First-principles data

Calculations on Zr2VC2N in No. 164 with DFT (PBEsol) yield a min. optical phonon freq. at Γ (imag. as negative) of 151.0 1/cm, a phonon-limited in-plane resistivity ρ_ab at 300 K of 47.96 μΩ cm, a ρ_c (phonon-limited, 300 K) of 78.35 μΩ cm, a λ of 0.512 and an electron mean free path (EMFP) at 300 K of 3.982 nm.
Calculations on Sc2PbHfO6 in No. 146 (on the lattice of Sc2PbTiO6) with DFT (r2SCAN) yield a min. optical phonon freq. at Γ (imag. as negative) of 90.89 1/cm, a mean electronic dielectric constant ε_∞ of 4.995, an orientationally averaged refractive index in the long-wavelength limit of 2.235 and a birefringence n_∥ − n_⊥ relative to the optic axis of -0.049.